LDA (VWN) predicts that Ni₂B (dinickel boride) (space group I4/mcm) has a density of states within about 0.4 eV of the Fermi level of 0.644 states/eV per atom. DFT-PBEsol predicts that Cr4AsP (space group P4/nmm) (2 + 2 superlattice) (remark: not the ground state) has a density of states within about 0.4 eV of the Fermi level of 1.223 states/eV per atom, a spin polarisation near the Fermi level of 45.02 %, a largest spin moment on one atom of 2.001 μB, a magnetocrystalline anisotropy (positive for an easy axis) of 0.000 meV/atom, a magnetocrystalline anisotropy per volume (positive for an easy axis) of 0.005 MJ/m³ and an orbital moment of the most magnetic element of -0.007 μB. DFT-HSE06 predicts that BaSrMgZnN (space group Pmm2) (2/2 SL) has a density of states within about 0.4 eV of the Fermi level of 0.551 states/eV per atom. DFT (LDA) gives W₂Pt₂AlCu (space group P2₁/m) (2/2 SL) a density of states within about 0.4 eV of the Fermi level of 0.538 states/eV per atom.